Simulation summary

With harmonic transition-state theory on optB88-vdW//rev-vdW-DF2, we obtain for the reaction SiF4* → SiF3* + F* on Si-terminated IrSi(011) (axes b < a < c) precovered with 15.3 Si per nm² (1.57 nm² cell) (remark: the same calculation in rev-vdW-DF2 missed its lab check on clean surfaces' barriers; the surface itself rearranges; the layer is metastable; DFT didn't follow the whole path) a lg(k_fwd/s⁻¹) at 200 °C of 5.1, a lg(k_fwd/s⁻¹) at 300 °C of 6.2, a lg(k_fwd/s⁻¹) at 400 °C of 7.0, a log10 of the backward rate constant in site⁻¹ s⁻¹ at 300 °C and unit coverages of -6.5 and a log10 of the reactive sticking coefficient at 300 °C of -6.0.
With harmonic transition-state theory on r2SCAN+rVV10//rev-vdW-DF2, we obtain for N2H4* → NH2NH* + H* on Ru(0001) precovered with 2.9 tmm nm⁻² (1.02 nm² cell, tmm: trimethylenemethane) (remark: the same calculation in rev-vdW-DF2 missed its lab check on clean surfaces' barriers) a lg(k_fwd/s⁻¹) at 200 °C of 8.2, a lg(k_fwd/s⁻¹) at 300 °C of 9.3, a lg(k_fwd/s⁻¹) at 400 °C of 10.0 and a log10 of the backward rate constant in site⁻¹ s⁻¹ at 300 °C and unit coverages of 2.1.
With harmonic transition-state theory on rev-vdW-DF2, we obtain for the reaction Ti(CH3)2Cp2* + H* → Ti(CH3)Cp2* + CH4* on Si-terminated TiSi(210) (axes b < c < a) (remark: this method missed its lab check on barriers) a log10 of the site-normalized forward rate constant in s⁻¹ at unit coverages, 200 °C of 3.1, a log10 of the site-normalized forward rate constant in s⁻¹ at unit coverages, 300 °C of 4.9, a log10 of the site-normalized forward rate constant in s⁻¹ at unit coverages, 400 °C of 6.2 and a log10 of the backward rate constant in site⁻¹ s⁻¹ at 300 °C and unit coverages of -3.2.
Calculations on the elementary step AlH(CH3)2I(ads) + Cu(ads) → AlH(CH3)I(ads) + Cu(CH3)(ads) on η2-CuAl(001) (Al/Cu termination, axes b < c < a) with harmonic transition-state theory on rev-vdW-DF2 (remark: this method missed its lab check on barriers) yield a log10 of the site-normalized forward rate constant in s⁻¹ at unit coverages, 200 °C of 5.3, a log10 of the site-normalized forward rate constant in s⁻¹ at unit coverages, 300 °C of 6.5, a log10 of the site-normalized forward rate constant in s⁻¹ at unit coverages, 400 °C of 7.3 and a log10 of the backward rate constant in site⁻¹ s⁻¹ at 300 °C and unit coverages of 2.4.
Calculations on the reaction Al(dmap)I2* → Al(dmap)I* + I* on Al-terminated NiAl(100) (dmap: 1-dimethylamino-2-propoxide) with harmonic transition-state theory on optB88-vdW//rev-vdW-DF2 (remark: the same calculation in rev-vdW-DF2 missed its lab check on barriers; no saddle, as the path falls straight to the products) yield a lg(k_fwd/s⁻¹) at 200 °C of 11.2, a lg(k_fwd/s⁻¹) at 300 °C of 11.5, a lg(k_fwd/s⁻¹) at 400 °C of 11.7, a log10 of the backward rate constant in site⁻¹ s⁻¹ at 300 °C and unit coverages of 8.7 and a log10 of the reactive sticking coefficient at 300 °C of 0.0.
Calculations on the reaction Ir(CH2CHCHCH2)(Cp)* → Ir(cyclo[CCHCHCHCH])(CH2CHCHCH2)* + H* on Ir(211) with harmonic transition-state theory on rev-vdW-DF2 (remark: this method missed its lab check on barriers) yield a lg(k_fwd/s⁻¹) at 200 °C of 11.2, a lg(k_fwd/s⁻¹) at 300 °C of 11.5 and a lg(k_fwd/s⁻¹) at 400 °C of 11.8.
Calculations on the reaction Ti(N(CH3)2)2Cl2* → Ti(N(CH3)2)2Cl* + Cl* on Al-terminated γ-TiAl(110) precovered with 17.5 Al per nm² (simulation cell of 1.37 nm² in the surface plane) with harmonic transition-state theory on RPBE//rev-vdW-DF2 (remark: may be too fast, as any rise to the separated fragments isn't counted; the reactant is unbound in this method, so this means little) yield a lg(k_fwd/s⁻¹) at 200 °C of 12.2, a lg(k_fwd/s⁻¹) at 300 °C of 12.4 and a lg(k_fwd/s⁻¹) at 400 °C of 12.6.
With harmonic transition-state theory on RPBE//rev-vdW-DF2, we obtain for the reaction Si2Cl6* → SiCl2SiCl3* + Cl* on Si-terminated Mo3Si(110) precovered with 8.9 Si per nm² (1.35 nm² cell) (remark: the saddle is mainly another motion than the bond's breaking; may be too fast, as any rise to the separated fragments isn't counted; the reactant is unbound in this method, so this means little) a lg(k_fwd/s⁻¹) at 200 °C of 3.7, a lg(k_fwd/s⁻¹) at 300 °C of 5.2 and a lg(k_fwd/s⁻¹) at 400 °C of 6.2.
Calculations on the Si3H8* → SiH3SiHSiH3* + H* step on Co/Si-terminated CoSi(100) carrying 3.2 preadsorbed N,N'-dimethylacetamidinate (Me-amd) ligands per nm² (1.56 nm² cell, Me-amd: N,N'-dimethylacetamidinate) with harmonic transition-state theory on RPBE//rev-vdW-DF2 (remark: it may split as it lands; the layer has a lower arrangement that the search missed; the barrier may be far too high, as the path may not begin at the reactant's lowest pose; the reactant is unbound in this method, so this means little) yield a lg(k_fwd/s⁻¹) at 200 °C of -15.2, a lg(k_fwd/s⁻¹) at 300 °C of -10.6 and a lg(k_fwd/s⁻¹) at 400 °C of -7.4.
Calculations on the elementary step ZrHF3* → ZrF3* + H* on D0₂₃-type ZrAl3(110) with Al termination with harmonic transition-state theory on r2SCAN+rVV10//rev-vdW-DF2 (remark: the same calculation in rev-vdW-DF2 missed its lab check on barriers) yield a lg(k_fwd/s⁻¹) at 200 °C of 5.8, a lg(k_fwd/s⁻¹) at 300 °C of 7.2, a lg(k_fwd/s⁻¹) at 400 °C of 8.3 and a log10 of the backward rate constant in site⁻¹ s⁻¹ at 300 °C and unit coverages of 11.3.
With harmonic transition-state theory on rev-vdW-DF2, we obtain for CHC(O)CHC(O)O(ads) → CC(O)CHC(O)O(ads) + H(ads) on the Rh(100) surface (remark: this method missed its lab check on barriers) a lg(k_fwd/s⁻¹) at 200 °C of 7.5, a lg(k_fwd/s⁻¹) at 300 °C of 8.6, a lg(k_fwd/s⁻¹) at 400 °C of 9.3 and a log10 of the backward rate constant in site⁻¹ s⁻¹ at 300 °C and unit coverages of 6.2.
Calculations on the reaction H2* → 2 H* on Si-terminated tetragonal WSi2(112) precovered with 14.5 Si per nm² (simulation cell of 1.24 nm² in the surface plane) with harmonic transition-state theory on r2SCAN+rVV10//rev-vdW-DF2 (remark: the same calculation in rev-vdW-DF2 missed its lab check on clean surfaces' barriers; the surface itself rearranges; the layer rearranges into a lower form than its reference; an adsorbed state may be short-lived; the search may have missed a lower arrangement of the layer) yield a lg(k_fwd/s⁻¹) at 200 °C of 4.3, a lg(k_fwd/s⁻¹) at 300 °C of 5.1 and a lg(k_fwd/s⁻¹) at 400 °C of 5.6.
Calculations on SiH3N(CH3)2* → SiH2N(CH3)2* + H* on a NiSi(111) slab (Ni/Si-terminated) with a preadsorbed EtCp coverage of 1.9 nm⁻² (simulation cell of 1.54 nm² in the surface plane) with harmonic transition-state theory on r2SCAN+rVV10//rev-vdW-DF2 (remark: the same calculation in rev-vdW-DF2 missed its lab check on clean surfaces' barriers; the saddle has no imaginary mode on a rigid slab; the saddle is mainly another motion than the bond's breaking; may be too fast, as any rise to the separated fragments isn't counted) yield a lg(k_fwd/s⁻¹) at 200 °C of 11.5, a lg(k_fwd/s⁻¹) at 300 °C of 11.7 and a lg(k_fwd/s⁻¹) at 400 °C of 11.8.
With harmonic transition-state theory on optB88-vdW//rev-vdW-DF2, we obtain for the reaction tmeda* → CH3N(CH3)CH2CH2* + N(CH3)2* on Al-terminated Ni2Al3(10-11) (tmeda: tetramethylethylenediamine) (remark: the same calculation in rev-vdW-DF2 missed its lab check on barriers) a lg(k_fwd/s⁻¹) at 200 °C of 4.6, a lg(k_fwd/s⁻¹) at 300 °C of 6.3, a lg(k_fwd/s⁻¹) at 400 °C of 7.5, a log10 of the backward rate constant in site⁻¹ s⁻¹ at 300 °C and unit coverages of -12.7 and a log10 of the reactive sticking coefficient at 300 °C of 0.0.
Calculations on the reaction Rh(Cp)* → Rh(cyclo[CCHCHCHCH])* + H* on Al/Rh-terminated RhAl(110) precovered with 3.0 Cl per nm² (simulation cell of 1.01 nm² in the surface plane) with harmonic transition-state theory on r2SCAN+rVV10//rev-vdW-DF2 (remark: the same calculation in rev-vdW-DF2 missed its lab check on clean surfaces' barriers) yield a lg(k_fwd/s⁻¹) at 200 °C of -0.1, a lg(k_fwd/s⁻¹) at 300 °C of 2.1, a lg(k_fwd/s⁻¹) at 400 °C of 3.7 and a log10 of the backward rate constant in site⁻¹ s⁻¹ at 300 °C and unit coverages of 3.5.
With harmonic transition-state theory on r2SCAN+rVV10//rev-vdW-DF2, we obtain for the reaction HCOOH* + I* → HCOO* + HI* on Mo(321) precovered with 5.4 I per nm² (1.11 nm² cell) (remark: the same calculation in rev-vdW-DF2 missed its lab check on clean surfaces' barriers; the layer rearranges into a higher form than its reference, and a lower one may exist; the path's real top is probably higher; only an estimate, as no saddle converged) a log10 of the site-normalized forward rate constant in s⁻¹ at unit coverages, 200 °C of 4.9, a log10 of the site-normalized forward rate constant in s⁻¹ at unit coverages, 300 °C of 6.5, a log10 of the site-normalized forward rate constant in s⁻¹ at unit coverages, 400 °C of 7.7 and a log10 of the backward rate constant in site⁻¹ s⁻¹ at 300 °C and unit coverages of 9.1.
Calculations on the step TiF4* + H* → TiF3* + HF* on Al-terminated Al3Ti(110) at a pre-existing H coverage of 17.1 per nm² (simulation cell of 1.4 nm² in the surface plane) with harmonic transition-state theory on optB88-vdW//rev-vdW-DF2 (remark: the same calculation in rev-vdW-DF2 missed its lab check on clean surfaces' barriers; the layer rearranges into a higher form than its reference, and a lower one may exist; the search may have missed a lower arrangement of the layer; the barrier may be too low, as DFT didn't follow the whole path; a lower path may have been missed; a lower minimum lies just before the saddle; only an estimate, as no saddle converged; may be too fast, as any rise to the separated fragments isn't counted) yield a log10 of the site-normalized forward rate constant in s⁻¹ at unit coverages, 200 °C of -8.4, a log10 of the site-normalized forward rate constant in s⁻¹ at unit coverages, 300 °C of -4.7 and a log10 of the site-normalized forward rate constant in s⁻¹ at unit coverages, 400 °C of -2.1.
With harmonic transition-state theory on rev-vdW-DF2, we obtain for Ru(CH3CH(CH2)CH3)F4* + H* → RuF4* + CH3CH(CH3)CH3* on the Al/Ru-terminated RuAl(110) surface (remark: this method missed its lab check on barriers; a much lower path may exist) a log10 of the site-normalized forward rate constant in s⁻¹ at unit coverages, 200 °C of -2.1, a log10 of the site-normalized forward rate constant in s⁻¹ at unit coverages, 300 °C of 0.5, a log10 of the site-normalized forward rate constant in s⁻¹ at unit coverages, 400 °C of 2.3 and a log10 of the backward rate constant in site⁻¹ s⁻¹ at 300 °C and unit coverages of -2.9.
Calculations on the reaction Ta((CH3)3CN)(HN(CH3)2)(NH)* → Ta((CH3)3CN)(NH)* + HN(CH3)2* on N-terminated ε-TaN(10-11) with harmonic transition-state theory on optB88-vdW//rev-vdW-DF2 (remark: the same calculation in rev-vdW-DF2 missed its lab check on barriers; the saddle is mainly another motion than the bond's breaking) yield a lg(k_fwd/s⁻¹) at 200 °C of -1.0, a lg(k_fwd/s⁻¹) at 300 °C of 1.5, a lg(k_fwd/s⁻¹) at 400 °C of 3.3 and a log10 of the backward rate constant in site⁻¹ s⁻¹ at 300 °C and unit coverages of 1.6.
Calculations on COOH* decomposition to CO* and OH* over the Si-terminated (210) facet of HfSi (lattice parameters ordered b < c < a) with harmonic transition-state theory on rev-vdW-DF2 (remark: this method missed its lab check on barriers) yield a lg(k_fwd/s⁻¹) at 200 °C of 11.1, a lg(k_fwd/s⁻¹) at 300 °C of 11.5, a lg(k_fwd/s⁻¹) at 400 °C of 11.8 and a log10 of the backward rate constant in site⁻¹ s⁻¹ at 300 °C and unit coverages of 0.4.
With harmonic transition-state theory on RPBE//rev-vdW-DF2, we obtain for the elementary step Hf(NH3)F2* → HfF2* + NH3* on HfN(100) with mixed Hf/N termination a lg(k_fwd/s⁻¹) at 200 °C of 2.9, a lg(k_fwd/s⁻¹) at 300 °C of 4.6, a lg(k_fwd/s⁻¹) at 400 °C of 5.8 and a log10 of the backward rate constant in site⁻¹ s⁻¹ at 300 °C and unit coverages of 7.2.
Calculations on CH3CH(CH2)NCCH3* → CH3C(CH2)NCCH3* + H* on Co/Si-terminated CoSi2(110) with harmonic transition-state theory on rev-vdW-DF2 (remark: this method missed its lab check on barriers) yield a lg(k_fwd/s⁻¹) at 200 °C of 4.5, a lg(k_fwd/s⁻¹) at 300 °C of 5.9 and a lg(k_fwd/s⁻¹) at 400 °C of 6.9.
With harmonic transition-state theory on RPBE//rev-vdW-DF2, we obtain for the reaction AlH3(N(CH3)3)* → AlH2(N(CH3)3)* + H* on Al/Co-terminated CoAl(110) precovered with 3.3 CH2CHCH2 per nm² (simulation cell of 0.91 nm² in the surface plane) (remark: may be too fast, as any rise to the separated fragments isn't counted) a lg(k_fwd/s⁻¹) at 200 °C of 10.5, a lg(k_fwd/s⁻¹) at 300 °C of 11.0, a lg(k_fwd/s⁻¹) at 400 °C of 11.3 and a log10 of the reactive sticking coefficient at 300 °C, neglecting site blocking by the layer of 0.0.
With harmonic transition-state theory on r2SCAN+rVV10//rev-vdW-DF2, we obtain for the surface reaction SiClF3_ads → SiClF2_ads + F_ads on tetragonal MoSi2(110) terminated by both Mo and Si atoms (remark: the same calculation in rev-vdW-DF2 missed its lab check on barriers; DFT didn't follow the whole path) a lg(k_fwd/s⁻¹) at 200 °C of 5.7, a lg(k_fwd/s⁻¹) at 300 °C of 6.8, a lg(k_fwd/s⁻¹) at 400 °C of 7.7, a log10 of the backward rate constant in site⁻¹ s⁻¹ at 300 °C and unit coverages of 2.8 and a log10 of the reactive sticking coefficient at 300 °C of -4.7.
With harmonic transition-state theory on optB88-vdW//rev-vdW-DF2, we obtain for the reaction ZrF* → Zr* + F* on Si-terminated ZrSi2(021) (axes c < a < b) (remark: the same calculation in rev-vdW-DF2 missed its lab check on barriers) a lg(k_fwd/s⁻¹) at 200 °C of -5.7, a lg(k_fwd/s⁻¹) at 300 °C of -2.6, a lg(k_fwd/s⁻¹) at 400 °C of -0.4 and a log10 of the backward rate constant in site⁻¹ s⁻¹ at 300 °C and unit coverages of 6.2.
Calculations on the reaction AlH2(Cp)* → AlH(Cp)* + H* on Al/Cu-terminated θ-CuAl2(101) with harmonic transition-state theory on rev-vdW-DF2 (remark: this method missed its lab check on barriers; an earlier saddle may be higher) yield a lg(k_fwd/s⁻¹) at 200 °C of 11.3, a lg(k_fwd/s⁻¹) at 300 °C of 11.4, a lg(k_fwd/s⁻¹) at 400 °C of 11.5, a log10 of the backward rate constant in site⁻¹ s⁻¹ at 300 °C and unit coverages of 8.9 and a log10 of the reactive sticking coefficient at 300 °C of 0.0.
With harmonic transition-state theory on RPBE//rev-vdW-DF2, we obtain for the decomposition of IrF6* to IrF5* + F* over Al/Ir-terminated IrAl(110) in the presence of coadsorbed CH3CH(CH2)CH3 (2.9 nm⁻²) (simulation cell of 1.02 nm² in the surface plane) (remark: may be too fast, as any rise to the separated fragments isn't counted) a lg(k_fwd/s⁻¹) at 200 °C of 11.1, a lg(k_fwd/s⁻¹) at 300 °C of 11.4 and a lg(k_fwd/s⁻¹) at 400 °C of 11.6.
With harmonic transition-state theory on optB88-vdW//rev-vdW-DF2, we obtain for the reaction cyclo[CH2CH2CH2CH2CH2CH2]* → cyclo[CH2CH2CH2CH2CH2CH]* + H* on Si-terminated C49-TiSi2(021) (axes a < c < b) (remark: the same calculation in rev-vdW-DF2 missed its lab check on barriers) a lg(k_fwd/s⁻¹) at 200 °C of -1.7, a lg(k_fwd/s⁻¹) at 300 °C of 0.8, a lg(k_fwd/s⁻¹) at 400 °C of 2.5, a log10 of the backward rate constant in site⁻¹ s⁻¹ at 300 °C and unit coverages of -1.9 and a log10 of the reactive sticking coefficient at 300 °C of -10.3.
Calculations on the reaction Mo(N(CH3)2)4(NH2)* + H* → Mo(N(CH3)2)3(NH2)* + HN(CH3)2* on Mo/N-terminated β-Mo2N(001) with harmonic transition-state theory on rev-vdW-DF2 (remark: this method missed its lab check on barriers) yield a log10 of the site-normalized forward rate constant in s⁻¹ at unit coverages, 200 °C of 1.2, a log10 of the site-normalized forward rate constant in s⁻¹ at unit coverages, 300 °C of 3.3, a log10 of the site-normalized forward rate constant in s⁻¹ at unit coverages, 400 °C of 4.8 and a log10 of the backward rate constant in site⁻¹ s⁻¹ at 300 °C and unit coverages of -4.6.
With harmonic transition-state theory on rev-vdW-DF2, we obtain for SiHCl3* dissociation to SiCl3* + H* over Si-precovered, Si-terminated TaSi2(10-12) (11.8 adatoms/nm²) (simulation cell of 1.53 nm² in the surface plane) (remark: this method missed its lab check on clean surfaces' barriers; may be too fast, as any rise to the separated fragments isn't counted) a lg(k_fwd/s⁻¹) at 200 °C of 5.0, a lg(k_fwd/s⁻¹) at 300 °C of 6.2, a lg(k_fwd/s⁻¹) at 400 °C of 7.0 and a log10 of the reactive sticking coefficient at 300 °C of -5.7.
With harmonic transition-state theory on RPBE//rev-vdW-DF2, we obtain for the reaction Pt(CH2CHCH2)* + O* → Pt(CH2CCH2)* + OH* on Pt(111) a log10 of the site-normalized forward rate constant in s⁻¹ at unit coverages, 200 °C of -2.7, a log10 of the site-normalized forward rate constant in s⁻¹ at unit coverages, 300 °C of 0.0, a log10 of the site-normalized forward rate constant in s⁻¹ at unit coverages, 400 °C of 1.9 and a log10 of the backward rate constant in site⁻¹ s⁻¹ at 300 °C and unit coverages of 3.2.
Calculations on *SiH3CH3 decomposition to *CH3 + *SiH3 over the Si-terminated (10-12) facet of NbSi2 already covered by 5.2 I adatoms per nm² (simulation cell of 1.53 nm² in the surface plane) with harmonic transition-state theory on RPBE//rev-vdW-DF2 (remark: the surface itself rearranges; an adsorbed state may be short-lived; the layer rearranges into a higher form than its reference, and a lower one may exist; a lower path, on which other bonds change too, may exist; the reactant is unbound in this method, so this means little) yield a lg(k_fwd/s⁻¹) at 200 °C of -13.8, a lg(k_fwd/s⁻¹) at 300 °C of -9.7 and a lg(k_fwd/s⁻¹) at 400 °C of -6.8.